First-principles data

r2SCAN molecular dynamics gives one impact of a neutral 25 eV H atom on amorphous SiO$_2$ (1.4 free OH nm⁻²) (normal incidence, impact line 0.34 Å from an O atom 0.6 Å below the top and 1.46 Å from a Si atom 1.2 Å below the top, slab at 0 K, at peak force on the projectile) (remark: one trajectory, not a mean; a learned potential made the glass) a force on the bombarding species of 110.8 eV/Å, a distance r from the incident particle to the nearest O atom of 0.57 angstrom and a projectile kinetic energy E$_k$ of 9.70 eV.
r2SCAN molecular dynamics predicts that one impact of a neutral 25 eV Ar atom on bare Al(111) (incident along the normal, aimed at a point 0.1 Å from the highest Al atom, on a line that passes 0.10 Å from Al at the top and 1.54 Å from Al 2.5 Å below the top, slab at 0 K, at the moment of the greatest force on the projectile) (remark: one trajectory, not a mean) has a force on the bombarding species of 41.0 eV/Å, a distance r from the incident particle to the nearest Al atom of 1.51 angstrom, a projectile depth below the topmost host atom (negative if above) of -1.31 angstrom and a projectile kinetic energy E$_k$ of 8.35 eV.
r2SCAN molecular dynamics predicts that one impact of a neutral 25 eV Ar atom on self-supported h-BN sheet one atomic layer thick (incident along the normal, aimed at a point 0.1 Å from the middle of the widest gap between the top atoms, on a line that passes 1.35 Å from N at the top and 1.38 Å from B at the top, slab at 0 K, at the moment of the greatest force on the projectile) (remark: one trajectory, not a mean) has a force on the bombarding species of 24.1 eV/Å, a distance r from the incident particle to the nearest B atom of 1.89 angstrom, a projectile depth below the topmost host atom (negative if above) of -1.15 angstrom and a projectile kinetic energy E$_k$ of 9.16 eV.
r2SCAN molecular dynamics gives one impact of a neutral 25 eV Ar atom on β-Si$_3$N$_4$(0001) with 6.0 NH$_2$ and 6.0 NH groups per nm², F-substituted at 4.0 NH$_2$ sites per nm² (normal incidence, impact line 1.43 Å from a F atom 0.2 Å below the top and 1.64 Å from a H atom 0.8 Å below the top, slab at 0 K, at peak force on the projectile) (remark: one trajectory, not a mean) a force on the bombarding species of 22.1 eV/Å, a distance r from the incident particle to the nearest N atom of 1.80 angstrom, a projectile depth below the topmost host atom (negative if above) of 0.18 angstrom and a projectile kinetic energy E$_k$ of 6.11 eV.
r2SCAN molecular dynamics predicts that one impact of a neutral 25 eV He atom on bare (-111)-oriented monoclinic HfO$_2$ surface (normal incidence, impact line 0.80 Å from an O atom 1.2 Å below the top and 1.59 Å from a Hf atom 1.2 Å below the top, slab at 0 K, at peak force on the projectile) (remark: one trajectory, not a mean) has a force on the bombarding species of 44.7 eV/Å, a distance r from the incident particle to the nearest Hf atom of 1.18 angstrom and a projectile depth below the topmost host atom (negative if above) of 3.47 angstrom.
r2SCAN molecular dynamics gives one impact of a neutral 25 eV Ar atom on (100) surface of silicon, initially bare with p(2×2) buckled dimers, after addition of 13.5 fluorine atoms per square nanometer (incident along the normal, aimed at a point 0.1 Å from the highest atom, which is F, on a line that passes 0.10 Å from F 1.0 Å above the top and 1.01 Å from Si 0.2 Å below the top, slab at 0 K, at the moment of the greatest force on the projectile) (remark: one trajectory, not a mean) a force on the bombarding species of 29.6 eV/Å, a distance r from the incident particle to the nearest F atom of 1.54 angstrom and a projectile kinetic energy E$_k$ of 10.92 eV.
r2SCAN molecular dynamics gives one impact of a neutral 25 eV Kr atom on monolayer of WSe2 (incident along the normal, aimed at a point 0.1 Å from the highest W atom, on a line that passes 1.84 Å from Se at the top and 1.87 Å from Se at the top, slab at 0 K, at the moment of the greatest force on the projectile) (remark: one trajectory, not a mean) a force on the bombarding species of 19.8 eV/Å, a distance r from the incident particle to the nearest Se atom of 2.17 angstrom, a projectile depth below the topmost host atom (negative if above) of -0.86 angstrom and a projectile kinetic energy E$_k$ of 8.04 eV.
r2SCAN molecular dynamics predicts that one impact of a neutral 35 eV Ar atom on reconstructed variant of F-bearing amorphous Al$_2$O$_3$ (incidence normal to the surface, impact site 0.1 Å from the uppermost Al atom, passing 0.84 Å from F sitting 1.3 Å above the top and 0.10 Å from Al sitting at the top, target at 0 K, taken at the strongest force on the projectile) (remark: one trajectory, not a mean; a learned potential made the glass) has a force on the bombarding species of 27.9 eV/Å, a distance r from the incident particle to the nearest F atom of 1.56 angstrom, a projectile depth below the topmost host atom (negative if above) of -2.31 angstrom and a projectile kinetic energy E$_k$ of 21.30 eV.
r2SCAN molecular dynamics predicts that one impact of a neutral 50 eV Ar atom on free sheet of graphene (incident at 55° from the normal, on a line that passes 1.92 Å from C at the top and 1.27 Å from C at the top, slab at 0 K, at the moment of the greatest force on the projectile) (remark: one trajectory, not a mean) has a force on the bombarding species of 21.2 eV/Å, a distance r from the incident particle to the nearest C atom of 1.69 angstrom, a projectile depth below the topmost host atom (negative if above) of -1.34 angstrom and a projectile kinetic energy E$_k$ of 35.09 eV.